## h-boron nitride (P63/mmc), Be replacing B neighboring Si replacing B, at the measured lattice, charge +1, spin 1/2, about C1 symmetry, nucleus: B with 3 N at 1.42 to 1.46 Å, 1.46 Å from the atom with the most spin
HSE06 results
remark: in a test radical the isotropic part was over 25% off the all-electron value
a_iso(¹¹B): -19.1 MHz
b(¹¹B) (A∥ = a + 2b): 3.05 MHz